Simulation summary

| formula | functional | remark | result |
|---|---|---|---|
| a-P2Si2O9–Si interface | r²SCAN with hybrid band edges | a learned potential made the glass; this method failed its lab check | electron tunneling barrier 2.805 eV; hole tunneling barrier 5.279 eV |
| monoclinic Ni3Sn4(20-1)/Td-WTe2(001) junction | r²SCAN+rVV10 | - | interfacial work of separation 0.65 J m-2; closest atomic contact across the interface 2.56 Å; Φ(Ni3Sn4) − Φ(WTe2) -0.22 eV |
| Ta3Y/a-Al2O3 | r2SCAN | a learned potential made the glass; this method failed a lab check: effective work function on HfO₂ | WF_eff 3.431 eV |
| interface of AlxGa1−xSb (x = 0.5625) with AlSb grown on AlSb(001) | HSE06+SOC | - | band offset CBM(AlSb) − CBM(Al0.5625Ga0.4375Sb) 0.104 eV; band offset VBM(Al0.5625Ga0.4375Sb) − VBM(AlSb) 0.227 eV; calculated bandgap of Al0.5625Ga0.4375Sb 1.212 eV; calculated bandgap of AlSb 1.543 eV |